Computed values

| Compound | System | Theory | Remark | ΔG_rxn at 25 °C [kJ mol⁻¹] |
|---|---|---|---|---|
| aq. reaction producing HCl + SiCl2(OH)2 from H2O + SiCl3(OH) | un-ionized molecules at 1 M in pure water, without explicit solvation | DLPNO-CCSD(T)/CBS//B3LYP-D4 plus ωB97M-V/SMD solvation | checked against only a few measurements | -22.0 |